Simulation summary

[HSE06-D3(BJ)//r2SCAN+rVV10] amorphous SiO₂ with 4.1×10¹⁴ OH/cm², reaction RuCpEt(CO)2 → Ru(C5H5)Et(CO)* + CO (RuCpEt(CO)2 = dicarbonyl(cyclopentadienyl)(ethyl)ruthenium) at a full inhibitor layer of acetic acid (bound by AcOH + OH* → C2H3O2* + H2O; 3.4 per nm²), 1.45 nm² cell (remark: not checked against measurements; one patch of a glass that a learned potential made; the slab has a lower form): final-state energy with products adsorbed, relative to reactants at infinite separation = 1.38 eV
[r2SCAN+rVV10] Cu(100), with half a layer of Cl in fourfold hollows (c(2×2)), reaction Mo(CO)6 → Mo(CO)5* + CO* (and then CO leaves to the gas), 1.01 nm² cell: Bader atomic charge of the Cu atom taking part in the reaction, at the transition state = 0.25 e, Bader atomic charge of the Cl atom taking part in the reaction, at the transition state = -0.57 e, Bader atomic charge of the Mo atom taking part in the reaction, at the transition state = 1.40 e, Bader atomic charge of the C atom taking part in the reaction, at the transition state = 1.15 e
[rev-vdW-DF2//r2SCAN+rVV10] bare TaN(100) (cubic, distorted), reaction Hf(NEtMe)4 → C12H31HfN4* + H* (by C-H scission, with the H going to the surface's N; Hf(NEtMe)4 = tetrakis(ethylmethylamido)hafnium), 1.54 nm² cell (remark: r2SCAN+rVV10 missed its lab check on barriers; a structure isn't fully relaxed; its electronic state is in doubt; the ideal slab's distortion is peculiar to this cell): energy barrier with respect to the adsorbed state = 1.02 eV, ETS relative to the separated reactants = -2.08 eV
[optB88-vdW//r2SCAN+rVV10] amorphous RuO₂ film on Ru(0001) bearing 3.8 OH/nm² (model of the native oxide on Ru), bis(ethylcyclopentadienyl)ruthenium adsorbed on a full inhibitor layer of acetic acid (bound by AcOH + OH* → C2H3O2* + H2O; 3.8 per nm²), 1.57 nm² cell (remark: not checked against measurements; its electronic state is in doubt; one patch of a glass that a learned potential made): adsorption energy of the intact molecule, negative when bound = -1.36 eV
[r2SCAN+rVV10] bare W(110) surface, reaction SiH2(NEt2)2 → SiH2(NEt2)* + NEt2* (SiH2(NEt2)2 = bis(diethylamino)silane) at a full inhibitor layer of aniline (bound by aniline → C6H6N* + ½ H2; 2.7 per nm²), 1.48 nm² cell (remark: the inhibitors move aside, over an unknown barrier): dTS(Si–N), reacting atoms = 2.87 Å, dTS(Si–W), reacting atoms = 2.50 Å, dTS(N–W), reacting atoms = 2.27 Å
[transition-state theory on optB88-vdW//r2SCAN+rVV10] amorphous Al₂O₃ with 7.2×10¹⁴ OH/cm², reaction SiMe2Cl2 → SiMe2Cl* + Cl* (with one of the surface's OH pulled off it and onto the Si in the product's settled form, so that the unit has no bond to the surface; SiMe2Cl2 = dichlorodimethylsilane), 1.11 nm² cell, gas at 10 Pa (remark: r2SCAN+rVV10 missed its lab check on sticking probabilities; a lower path may exist; one patch of a glass that a learned potential made; the slab has a lower form; with estimated vibrations): log10 of the rate constant from the adsorbed state in s⁻¹ at 250 °C = 1.2
[rev-vdW-DF2//r2SCAN+rVV10] pristine W-terminated WC(0001) surface, reaction HfCl4 → HfCl3* + Cl* at a full inhibitor layer of aniline (bound by aniline → C6H6N* + ½ H2; 3.4 per nm²), less one molecule per cell,, 0.88 nm² cell (remark: not checked against measurements; from a constrained structure, not a true saddle; the layer has a lower form): ETS relative to the separated reactants = -2.17 eV
[RPBE//r2SCAN+rVV10] clean TiN(100), reaction C4H7O2* → C3H7* + CO2 at a full inhibitor layer of butanoic acid (bound by nPrCOOH → C4H7O2* + ½ H2; 5.6 per nm²), 1.78 nm² cell (remark: r2SCAN+rVV10 missed its lab check on layers' densities and losses): reaction energy to the adsorbed products = 2.82 eV, reaction energy after desorption of the gaseous product = 1.92 eV, product desorption energy = -0.90 eV
[transition-state theory on optB88-vdW//r2SCAN+rVV10] aminated m-HfO₂(001) slab carrying bridge-bonded NH₂ (3.8 nm⁻²) and bridge-bonded OH (3.8 nm⁻²), reaction [C6H6N]* + MoO2Cl2 → Cl* + [C6H6N]MoO2Cl at a full inhibitor layer of aniline (bound by aniline + NH2* → C6H6N* + NH3; 3.8 per nm²), 1.06 nm² cell, gas at 10 Pa (remark: not checked against measurements; an unconfirmed saddle; the slab has a lower form; with estimated vibrations): Arrhenius activation energy referenced to the adsorbed state at 400 °C = 1.14 eV, log10 of the rate constant from the adsorbed state in s⁻¹ at 400 °C = 3.3, log10 of the reverse rate constant in s⁻¹ at 400 °C = 6.9, log10 of the reaction probability at 400 °C = -9.4
[transition-state theory on optB88-vdW//r2SCAN+rVV10] bare Mo(110) surface, reaction [C6H6N]* + Si(OH)(OtBu)3 → OH* + [C6H6N]Si(OtBu)3* (Si(OH)(OtBu)3 = tris(tert-butoxy)(hydroxy)silane) at a full inhibitor layer of aniline (bound by aniline → C6H6N* + ½ H2; 2.6 per nm²), 1.54 nm² cell, gas at 10 Pa (remark: not checked against measurements; the product can fall back, so it assumes a further step that takes 1 s; with estimated vibrations): common logarithm of the net per-site reaction rate in s⁻¹ at 150 °C, competition from other reactions ignored = -19.1, common logarithm of the net per-site reaction rate in s⁻¹ at 250 °C, competition from other reactions ignored = -16.2, common logarithm of the net per-site reaction rate in s⁻¹ at 350 °C, competition from other reactions ignored = -14.2
[rev-vdW-DF2//r2SCAN+rVV10] hydroxylated rutile SnO2(110), with 4.7 terminal OH and 4.7 bridging OH per nm², tricarbonyl(trimethylenemethane)ruthenium adsorbed, 1.29 nm² cell (remark: not checked against measurements; sensitive to the slab's thickness): adsorption energy of the intact molecule, negative when bound = -0.44 eV
[transition-state theory on optB88-vdW//r2SCAN+rVV10] Ru(0001), with a full layer of H in fcc hollows, reaction Hf(NEtMe)4 → C12H31HfN4* + H* (by C-H scission; Hf(NEtMe)4 = tetrakis(ethylmethylamido)hafnium), 1.01 nm² cell, gas at 10 Pa (remark: r2SCAN+rVV10 missed its lab check on sticking probabilities; another reaction may be faster; crowded by its periodic images): Arrhenius activation energy referenced to the adsorbed state at 250 °C = 1.12 eV, log10 of the rate constant from the adsorbed state in s⁻¹ at 250 °C = 1.6, log10 of the reverse rate constant in s⁻¹ at 250 °C = 7.2, log10 of the reaction probability at 250 °C = -4.9